DFT results

Calculations on cubic zirconium carbide (100) covered by monoclinic Nb₂Se(001) with r2SCAN+rVV10 yield a separation work of 1.99 J/m^2, a shortest interatomic distance across the interface of 2.14 Å and a ΔΦ (Nb₂Se relative to ZrC) of -0.499 eV.

With r2SCAN+rVV10, we obtain for orthorhombic disilicon dinitride oxide (110) covered by tetragonal iron platinum (101) (remark: this method failed a lab check: work of separation) a separation work of 2.13 J/m^2.

Calculations on Fd-3m LiGa(111) on Fm-3m Na2Te(111) with r2SCAN+rVV10 (remark: this method failed a lab check: work of separation) yield a separation work of 0.510 J/m^2.

Calculations on NiAs-type rhodium monotelluride (101̄0) covered by cubic niobium monoxide (100) with r2SCAN+rVV10 yield a separation work of 2.66 J/m^2, a shortest interatomic distance across the interface of 2.65 Å and a ΔΦ (NbO relative to RhTe) of -1.71 eV.

Calculations on hexagonal molybdenum phosphide (0001) covered by tetragonal yttrium disilicide (001) with r2SCAN+rVV10 yield a separation work of 4.56 J/m^2, a shortest interatomic distance across the interface of 2.37 Å and a ΔΦ (YSi₂ relative to MoP) of 0.302 eV.

With r2SCAN+rVV10, we obtain for rhombohedral Bi₂Te₂S(0001) covered by hexagonal NdGa₂(0001) (remark: this method failed a lab check: work of separation) a separation work of 1.92 J/m^2.

With r2SCAN+rVV10, we obtain for cubic barium stannate (110) covered by orthorhombic silicon disulfide (010) a separation work of 0.296 J/m^2, a shortest interatomic distance across the interface of 2.79 Å and an interface dipole of -0.375 eV.

Calculations on C2/m CuAl(10-1) on P63/mmc Ru(10-11) with r2SCAN+rVV10 yield a separation work of 4.33 J/m^2, a shortest interatomic distance across the interface of 2.43 Å and a ΔΦ (CuAl relative to Ru) of -0.706 eV.

With r2SCAN+rVV10, we obtain for cubic Laves phase HfMo₂(111) covered by cubic LaRu₂(111) a separation work of 4.87 J/m^2, a shortest interatomic distance across the interface of 2.62 Å and a ΔΦ (LaRu₂ relative to HfMo₂) of -0.285 eV.

Calculations on orthorhombic strontium hafnate (010) covered by tetragonal Ba₂ZnN₂(001) with r2SCAN+rVV10 yield a separation work of 2.90 J/m^2, a shortest interatomic distance across the interface of 2.18 Å and an interface dipole of -2.88 eV.

Calculations on P-3m1 Sb2Te(0001) on P-4m2 Ga2AsP(100) [zincblende (110)] with r2SCAN+rVV10 (remark: this method failed a lab check: work of separation) yield a separation work of 0.474 J/m^2.

With r2SCAN+rVV10, we obtain for rhombohedral RbHoS₂(0001) covered by cubic lithium sulfide (111) a separation work of 0.252 J/m^2, a shortest interatomic distance across the interface of 3.24 Å and an interface dipole of 0.965 eV.

With r2SCAN+rVV10, we obtain for tetragonal Cu₂CdSiTe₄(001) covered by hexagonal NdGa₂(101̄2) (remark: this method failed a lab check: work of separation) a separation work of 1.68 J/m^2.

With r2SCAN+rVV10, we obtain for mullite-type Bi₂Al₄O₉(100) covered by cubic lead sulfide (110) a separation work of 0.796 J/m^2, a shortest interatomic distance across the interface of 2.16 Å and an interface dipole of 1.35 eV.

With r2SCAN+rVV10, we obtain for monoclinic yttrium oxyorthogermanate (201̄) covered by spinel silver molybdate (110) a separation work of 1.09 J/m^2, a shortest interatomic distance across the interface of 2.10 Å and an interface dipole of 0.509 eV.

Calculations on trigonal platinum diselenide (0001) covered by orthorhombic cobalt monoboride (110) with r2SCAN+rVV10 yield a separation work of 1.12 J/m^2, a shortest interatomic distance across the interface of 2.10 Å and a ΔΦ (CoB relative to PtSe₂) of 0.316 eV.

With r2SCAN+rVV10, we obtain for Im-3m Li(111) on Pbcn FeAl3Si2(110), fit 2 a separation work of 1.91 J/m^2, a shortest interatomic distance across the interface of 2.39 Å and a ΔΦ (Li relative to FeAl₃Si₂) of -1.45 eV.

Calculations on tetragonal thallium indium diselenide (211) covered by tetragonal silver gallium sulfide (101) with r2SCAN+rVV10 yield a separation work of 0.651 J/m^2, a shortest interatomic distance across the interface of 2.53 Å and an interface dipole of 0.00620 eV.

Calculations on tetragonal Nb₃B₂(111) covered by body-centered cubic lithium(100) with r2SCAN+rVV10 yield a separation work of 2.33 J/m^2, a shortest interatomic distance across the interface of 2.31 Å and a ΔΦ (Li relative to Nb₃B₂) of -1.79 eV.

Calculations on orthorhombic SrCaSi(100) covered by orthorhombic Pd₂B(010) with r2SCAN+rVV10 (remark: this method failed a lab check: work of separation) yield a separation work of 2.16 J/m^2.

Calculations on matlockite-type lead fluorobromide (001) covered by cuprite cuprous oxide (110) with r2SCAN+rVV10 yield a separation work of 0.580 J/m^2, a shortest interatomic distance across the interface of 2.33 Å and an interface dipole of 0.280 eV.

Calculations on cubic zinc telluride (110) covered by trigonal praseodymium(III) oxide (0001) with r2SCAN+rVV10 yield a separation work of 0.567 J/m^2, a shortest interatomic distance across the interface of 1.95 Å and an interface dipole of -0.658 eV.

Calculations on orthorhombic Sr₃As₄(110) covered by tetragonal cadmium germanium arsenide (100) with r2SCAN+rVV10 yield a separation work of 0.988 J/m^2, a shortest interatomic distance across the interface of 2.48 Å and an interface dipole of 1.15 eV.

With r2SCAN+rVV10, we obtain for Pbcn W2C(010) on Imma MgB7(011) (remark: this method failed a lab check: work of separation) a separation work of 3.96 J/m^2.